DFT results

Task: estimate the optB88-vdW on rev-vdW-DF2 geometries result for an ordered monolayer of the phosphonic acid C12H27O3P (R-PO(OH)2 → RPO3H* + ½ H2, R = dodecyl) on pristine (110) face of RuAl (remark: not checked against measurements; r2SCAN+rVV10's magnetism here may be an artefact; a small difference, which magnifies errors).
Answer: reaction energy per added molecule (on going from 3.19 to 3.99 per nm², negative if favourable) -3.2 eV

Q: What does r2SCAN+rVV10 on rev-vdW-DF2 geometries give for an ordered monolayer of the phosphonic acid C8H19O3P (R-PO(OH)2 → RPO3H* + H*, R = octyl, H* on a surface anion) on pristine (100) face of MgO (remark: not checked against measurements; a small difference, which magnifies errors)?
A: The reaction energy per added molecule (on going from 3.25 to 3.79 per nm², negative if favourable) is -3.1 eV.

Task: estimate the optB88-vdW on rev-vdW-DF2 geometries result for an ordered monolayer of the carboxylic acid C3H6O2 (R-COOH → RCOO* + ½ H2, R = ethyl) on pristine Al(111) (remark: not checked against measurements; a thicker slab binds a little more weakly; a small difference, which magnifies errors).
Answer: reaction energy per added molecule (on going from 3.63 to 4.15 per nm², negative if favourable) -2.5 eV and reaction energy per added molecule (on going from 4.15 to 4.84 per nm², negative if favourable) -2.3 eV

Task: estimate the BEEF-vdW on rev-vdW-DF2 geometries result for an ordered monolayer of the carboxylic acid C12H24O3 (R-COOH → RCOO* + ½ H2, R = 11-hydroxyundecyl) on pristine Pt(111) (remark: not checked against measurements; a small difference, which magnifies errors).
Answer: reaction energy per added molecule (on going from 3.75 to 4.28 per nm², negative if favourable) 0.8 eV and reaction energy per added molecule (on going from 4.28 to 5.00 per nm², negative if favourable) -0.9 eV

Task: estimate the optB88-vdW on rev-vdW-DF2 geometries result for an ordered monolayer of the amine C6H7N (R-NH2 → RNH2*, R = phenyl) on uncoated rutile-phase TiO2(110) (remark: not checked against measurements; sensitive to the slab's thickness; a small difference, which magnifies errors).
Answer: reaction energy per added molecule (on going from 2.61 to 3.49 per nm², negative if favourable) -1.1 eV

Task: estimate the BEEF-vdW on rev-vdW-DF2 geometries result for an ordered monolayer of the thiol C10H5F17S (R-SH → RS* + H*, R = 1H,1H,2H,2H-perfluorodecyl, H* on a surface anion) on uncoated rutile-phase GeO2(110) (remark: not checked against measurements; sensitive to the slab's thickness; a small difference, which magnifies errors).
Answer: reaction energy per added molecule (on going from 2.24 to 2.80 per nm², negative if favourable) -2.5 eV and reaction energy per added molecule (on going from 2.80 to 3.74 per nm², negative if favourable) -0.3 eV

Q: What does r2SCAN+rVV10 on rev-vdW-DF2 geometries give for an ordered monolayer of the phosphonic acid C10H6F17O3P (R-PO(OH)2 → RPO3H* + ½ H2, R = 1H,1H,2H,2H-perfluorodecyl) on pristine Ir(111) (remark: not checked against measurements; a thicker slab probably binds a little more strongly; a small difference, which magnifies errors)?
A: The reaction energy per added molecule (on going from 2.24 to 2.62 per nm², negative if favourable) is -2.5 eV and the reaction energy per added molecule (on going from 2.62 to 3.14 per nm², negative if favourable) is -4.3 eV.

Task: estimate the r2SCAN+rVV10 on rev-vdW-DF2 geometries result for an ordered monolayer of C6H6O (R-OH → RO* + ½ H2, R = phenyl) on pristine (100) face of TiN (remark: not checked against measurements; a small difference, which magnifies errors; at one density or more, a ring has leant over, and binds through its carbons).
Answer: reaction energy per added molecule (on going from 3.20 to 3.74 per nm², negative if favourable) -0.4 eV